Simulation summary

[rSCAN] Na2LiRhH6 (Fm-3m), neutral Na vacancy, 40-atom cell: M_tot per cell = 1 μB, maximum spin magnetic moment on a single atom = 0.150 μB
[DFT (PBEsol)] CsMg₄As₃ (P4/mmm), V_As× (8-fold site), 32 atoms/cell (remark: doubtful: the moment doesn't fit the electron count, so bands are partly filled on this k-mesh): M_tot per cell = 0.853 μB, maximum spin magnetic moment on a single atom = 0.019 μB
[HISS] Cs₃RbCd₂Pb₂ (Pm), In_Pb (site 2 of 2), site fraction 1/8: M_tot per cell = 1 μB, maximum spin magnetic moment on a single atom = 0.148 μB
[DFT (PBEsol)] MnCoPtZn (F-43m), Au_Co, site fraction 1/8 (remark: doubtful): M_tot per cell = 35.32 μB
[r2SCAN+D3(BJ)] GaAl₅As₆ (P-4m2), Ge_Ga, site fraction 1/4 (remark: doubtful): M_tot per cell = 0.111 μB, maximum spin magnetic moment on a single atom = 0.019 μB
[hybrid DFT (HSE06)] Sr₃HfGe₂O₉ (P-3m1), Ga_Ge, site fraction 1/6 (remark: doubtful): M_tot per cell = 0.250 μB, maximum spin magnetic moment on a single atom = 0.016 μB
[hybrid DFT (HSE06)] SrLaAgSeTe2 (Cmcm), As substituting for Se, 1 in 6 (remark: doubtful): M_tot per cell = 0.002 μB, maximum spin magnetic moment on a single atom = 0.002 μB
[rev-vdW-DF2] SrAl₄O₇ (strontium dialuminate) (C2/c), As_O (site 1 of 4), site fraction 1/28: M_tot per cell = 1 μB, maximum spin magnetic moment on a single atom = 0.315 μB